First-principles data

We ran GGA-PBE on tetragonal Si5C2Ge3 in I-4m2, no. 119 and found that its unit-cell parameter a is 3.571 Å, its c-axis length is 25.98 Å, its volumetric mass density is 3.833 g/cm3, its mean nearest-neighbor separation is 2.155 Å and its separation of the closest pair of atoms is 2.039 Å.
We ran rev-vdW-DF2 on monoclinic lead tin oxide (Pb2SnO3) in P21/m, no. 11 and found that its unit-cell parameter a is 4.996 Å, its length of lattice vector b is 3.974 Å and its c-axis length is 11.88 Å.
We ran GGA-PBE on the point defect Ga_Si in low cristobalite (SiO2) (on 1 of 8 sublattice sites) and found that its unit-cell parameter a is 5.158 Å, its c-axis length is 7.113 Å, its average distance from the dopant site to its 4 nearest neighbors is 1.836 Å and its ΔV/V (per-atom volumes) is 4.339 %.
We ran GGA-PBE on tetragonal intermetallic CoPtAl2 in P4/mmm, no. 123 and found that its unit-cell parameter a is 2.999 Å and its c-axis length is 5.885 Å.